DFT results

The magnesium-silicon pair (Mg_Si–Si_C) in 4H-SiC (4H, Q = 0, Si–C bonds of 1.88–1.89 Å (4 bonds) at the Si site and 1.89 Å (4 bonds) at the C site) was studied in r²SCAN (remark: such values missed their lab check), where its carbon 1s initial-state chemical shift in binding energy, referenced to the perfect lattice and averaged over the 2 atoms in the lower-valued of 2 distinct sets lying 2.3 Å from the centre of the defect equals -0.56 eV, its initial-state C 1s core-level shift (CLS, binding-energy scale) from pristine bulk for one atom in the shell 2.3 Å from the defect center, higher in value of the shell's 2 site classes equals -0.45 eV, its carbon 1s initial-state chemical shift in binding energy, referenced to the perfect lattice and averaged over the 4 atoms in the lower-valued of 2 distinct sets lying 3.5 Å from the centre of the defect equals -0.07 eV and its initial-state C 1s core-level shift (CLS, binding-energy scale) from pristine bulk for one atom in the shell 3.5 Å from the defect center, higher in value of the shell's 2 site classes equals 0.59 eV. Within r²SCAN, rhodium at a substitutional site (Rh_C) in cubic diamond (C) (charge state -1) (remark: such values missed their lab check; the ground state's spin is unsure; one k-point can split like atoms by about 0.3 eV) is found to have a C 1s BE(defective) − BE(pristine), initial state only, 2-atom mean for the higher-valued of 2 kinds of site at 2.6 Å from the defect centre of -0.75 eV, a carbon 1s initial-state core-level shift (CLS) in binding energy with respect to the pristine crystal, for the one atom with the lower value among 2 inequivalent types 2.7 Å from the center of the defect of -1.11 eV, a C 1s BE(defective) − BE(pristine), initial state only, 3-atom mean for the higher-valued of 2 kinds of site at 2.7 Å from the defect centre of -0.88 eV, an initial-state chemical shift of the carbon 1s binding energy for one atom 3.9 Å from the centre of the defect, referenced to the perfect lattice of -1.05 eV and an initial-state chemical shift of the carbon 1s binding energy for one atom 4.0 Å from the centre of the defect, referenced to the perfect lattice of -0.95 eV.